1. Y3Sc2GaN6 (C2/m, monoclinic): OFR2 theoretical smallest direct gap 0.641 eV
2. GaAl2As3 (P63mc): HSE06 theoretical bandgap energy 1.91 eV